amorphous InGaZnO₄ with 6.9 OH groups/nm², N atom (bonded to 2 C and In, and to Ga of the surface; one of 2 alike) of intact adsorbed In(NMe2)3, areal coverage of 0.86 per square nanometer
functional: r2SCAN ΔSCF on r2SCAN+rVV10 geometries
remark: not checked against measurements; one small patch, and a learned potential made the glass; the surface is metastable, as it has a lower form
core-level N 1s binding-energy shift (relative to N bonded to 2 C and In in gaseous In(NMe2)3): 0.67 eV
initial-state part of the N 1s shift (relative to N bonded to 2 C and In in gaseous In(NMe2)3): 1.62 eV
final-state (screening) part of the N 1s shift (relative to N bonded to 2 C and In in gaseous In(NMe2)3): -0.95 eV

hydroxylated monoclinic HfO2(-111), with 2.3 terminal OH and 2.3 bridging OH per nm², N atom (in C4H12N2Sb; bonded to 2 C and Sb, and to Hf of the surface; one of 2 alike) of the adsorbed product of the step O-H* + Sb(NMe2)3 → O-Sb(NMe2)2* + HNMe2, coverage 0.76 per nm²
functional: HSE06 ΔSCF on r2SCAN+rVV10 geometries
remark: not checked against measurements; the product may have lower forms; less sure, as electrons probably drifted into a level that the hole pulls down
core-level N 1s binding-energy shift (relative to N bonded to 2 C and Sb in gaseous Sb(NMe2)3): 0.55 eV

bare InAs(110), N atom (in H3N2; bonded to H and N, and to In of the surface) of the adsorbed product of the step N2H4 → NHNH2* + H* (N2H4 dissociates at a bond to H), coverage 0.64 per nm²
functional: HSE06 ΔSCF on r2SCAN+rVV10 geometries
remark: not checked against measurements; the product may have lower forms
N 1s core-level shift (CLS) from the line of N with bonds to 2 H and to N in gas-phase N₂H₄: -3.50 eV

Si₃N₄(0001) (β phase, NH₂: 6.0 nm⁻², NH: 6.0 nm⁻²), N atom (in a molecule with no bond to the surface; bonded to 2 C and Ta; one of 3 alike) of intact adsorbed Ta(NtBu)(NEt2)3, areal coverage of 0.67 per square nanometer
functional: r2SCAN ΔSCF on r2SCAN+rVV10 geometries
remark: not checked against measurements
N 1s XPS binding-energy shift relative to the N with 2 C neighbours and one Ta neighbour in gas-phase Ta(NtBu)(NEt2)3: -0.77 eV
initial-state part of the N 1s shift (relative to N bonded to 2 C and Ta in gaseous Ta(NtBu)(NEt2)3): -0.01 eV
final-state (screening) part of the N 1s shift (relative to N bonded to 2 C and Ta in gaseous Ta(NtBu)(NEt2)3): -0.76 eV

Pt(111) (clean surface), N atom (in H3N2; bonded to 2 H and N, and to Pt of the surface) of the adsorbed product of the step N2H4 → NHNH2* + H* (N2H4 dissociates at a bond to H), areal coverage of 0.94 per square nanometer
functional: RPBE ΔSCF on r2SCAN+rVV10 geometries
remark: not checked against measurements; the program warned about the relaxation's electronic state; the product may have lower forms
N 1s binding energy shift with respect to N bound to 2 H and another N in gaseous N₂H₄ (adsorbate-free surface's work function added): 0.27 eV

clean RuAl(110) slab, N atom (in C11H22HfN3; bonded to 2 C and Hf, and to Ru of the surface) of reacted HfCp(NMe2)3 (split into C11H22HfN3 (on Al and Ru) and H (on Ru)), areal coverage of 1.00 per square nanometer
functional: PBEsol ΔSCF on r2SCAN+rVV10 geometries
remark: not checked against measurements; other products may be lower
core-level N 1s binding-energy shift (relative to N bonded to 2 C and Hf in gaseous HfCp(NMe2)3, a mean over 3 such atoms, after adding the adsorbate-free surface's work function): 0.18 eV

monoclinic ZrO2(010) between TiN(001) electrodes with 5.5 more O per nm², N atom (bonded to 4 Ti at 1.94 to 2.29 Å and 1 La at 2.40 Å; bonded to the added La; 0.3 Å into the electrode from the electrode's outer plane) at La on Ti's site (0.6 Å outside the electrode's outer plane) in a stack
functional: LAK ΔSCF on r2SCAN geometries
remark: atoms' shifts narrowly missed their lab check; one small model of the interface
ΔEB(N 1s) relative to the same atom in the defect-free system: -0.46 eV

Si₃N₄/GaN (polar faces), N atom (bonded to 3 Si at 1.79 to 1.82 Å; 2.3 Å from the defect's centre; 4.8 Å into the amorphous Si3N4 from the interface at the Ga face (0001) of GaN) at an N vacancy (charge +1; 3.7 Å into the amorphous Si3N4 from the interface at the Ga face (0001) of GaN) in a stack
functional: PBEsol ΔSCF on HSE06 geometries
remark: atoms' shifts narrowly missed their lab check; one small model of the interface; includes a wider rearrangement of the stack; a lower structure may be missing; includes this model's interface dipole
EB(N 1s) − ⟨EB⟩(N 1s inside defect-free GaN): 0.62 eV
initial-state component of the N 1s binding-energy shift, referenced to the average peak position inside the pristine GaN: 0.06 eV
ΔEB(N 1s), final-state component, referred to the average line inside the GaN in the defect-free structure: 0.56 eV

β-gallia (C2/m), Mg incorporated on the Ga sublattice adjacent to N incorporated on the O sublattice, charge 0, on the O site with 3 Ga at 1.84 to 1.94 Å and the Ga site with 6 O at 1.94 to 2.07 Å, atom: N with 1 O at 1.57 Å, 2 Ga at 1.93 Å and 1 Mg at 2.12 Å, part of the defect
functional: PBEsol ΔSCF on r2SCAN geometries
remark: such values missed their lab check
N 1s core-level binding energy shift relative to substitutional N on the O site in charge state -1: 3.01 eV

h-boron nitride, Be incorporated on the B sublattice adjacent to a missing N atom, at the measured lattice, charge -2, atom: N with 2 B at 1.40 to 1.41 Å and 1 Be at 1.60 Å, 1.6 Å from the defect
functional: r2SCAN ΔSCF
remark: such values missed their lab check
change in nitrogen 1s binding energy from its perfect-crystal value: -3.28 eV
initial-state term of ΔEB(N 1s) (defective minus perfect crystal): -3.14 eV
final-state relaxation contribution to the N 1s BE shift from the perfect-lattice value: -0.14 eV

Al(111) (clean surface), N atom (bonded to O, and to 3 Al of the surface) of intact adsorbed NO, areal coverage of 0.91 per square nanometer
functional: r2SCAN ΔSCF on r2SCAN+rVV10 geometries
remark: not checked against measurements; at best metastable, as a reacted form is lower
EB(N 1s) + Φ(adsorbate-free surface) − EB(N 1s of N bonded to 3 H in gas-phase NH₃): -3.95 eV
N 1s binding-energy shift excluding final-state relaxation, with the pre-adsorption surface work function added (reference: N bonded to 3 H in gas-phase NH₃): 1.29 eV
final-state (FS) term of the N 1s CLS (ref. N bound to 3 H in NH₃ gas, adsorbate-free surface WF added): -5.24 eV

Si₃N₄ with an overlayer of SiO₂, N atom (bonded to 1 H at 1.01 Å and 2 Si at 1.71 to 1.75 Å; 5.1 Å from the defect's centre; 2.9 Å into the amorphous Si3N4 from the other interface) at an N vacancy (charge -1; 5.8 Å into the amorphous Si3N4 from the interface) in a stack
functional: HSE06 ΔSCF
remark: atoms' shifts narrowly missed their lab check; one small model of the interface; a lower structure may be missing
ΔEB(N 1s) relative to the same atom in the defect-free system: -0.17 eV

p(2×2) asymmetric-dimer reconstruction of clean Si(100), N atom (in C2H6N; bonded to 2 C, and to Si of the surface) of reacted Ta(NMe2)5 (split into C6H18N3Ta (on Si) and 2 × C2H6N (on Si)), areal coverage of 0.85 per square nanometer
functional: r2SCAN ΔSCF on r2SCAN+rVV10 geometries
remark: not checked against measurements; other products may be lower
ΔBE(N 1s) referenced to N with 2 C neighbors and one Ta neighbor in gaseous Ta(NMe2)5, 5-atom average: 0.54 eV
initial-state N 1s chemical shift relative to N bonded to 2 C and Ta in gaseous PDMAT, averaged over 5 such sites: 1.77 eV
final-state contribution to the N 1s core-level shift vs. N bonded to 2 C and Ta in gas-phase Ta(NMe2)5, averaged over 5 such atoms: -1.23 eV

GaN(101̄0) with one OH on each surface Ga atom and one H on each surface N atom, N atom (in C8H25HfN4; bonded to 2 C and Hf; one of 3 alike) of reacted Hf(NMe2)4 (split into C6H18HfN3 (on O) and C2H7N (with H from the slab, with no bond to the surface)), areal coverage of 1.01 per square nanometer
functional: r2SCAN ΔSCF on r2SCAN+rVV10 geometries
remark: not checked against measurements; other products may be lower
N 1s BE shift from N attached to 2 C and one Hf in TDMAHf vapor: -1.39 eV
initial-state component of the N 1s XPS chemical shift with respect to N bonded to 2 C and Hf in gaseous tetrakis(dimethylamido)hafnium: -0.31 eV
final-state contribution to the N 1s binding energy shift relative to N bonded to 2 C and Hf in gas-phase Hf(NMe2)4: -1.08 eV

Si₃N₄-covered Si(001), N atom (bonded to 1 H at 1.01 Å and 2 Si at 1.72 to 1.74 Å; bonded to the added H; 4.5 Å into the amorphous Si3N4 from the interface) at interstitial H (charge +1; 4.2 Å into the amorphous Si3N4 from the interface) in a stack
functional: PBEsol ΔSCF on HSE06 geometries
remark: atoms' shifts narrowly missed their lab check; one small model of the interface
N 1s BE shift (reference: mean peak position inside the amorphous Si₃N₄, defect absent): 0.63 eV
initial-state contribution to the N 1s core-level shift relative to the mean line position inside defect-free amorphous Si₃N₄: 0.40 eV
final-state contribution to the N 1s core-level shift relative to the mean line inside defect-free amorphous Si₃N₄: 0.23 eV

Ta(110) (clean surface), N atom (in H3NSi3; bonded to 3 Si, and to 2 Ta of the surface) of reacted trisilylamine (split into H3NSi3 (on Ta) and 6 × H (on Ta)), areal coverage of 0.81 per square nanometer
functional: RPBE ΔSCF on r2SCAN+rVV10 geometries
remark: not checked against measurements; other products may be lower
EB(N 1s) + Φ(adsorbate-free surface) − EB(N 1s of N bonded to 3 Si in gas-phase SiH₃(NSi₂H₆)): -1.27 eV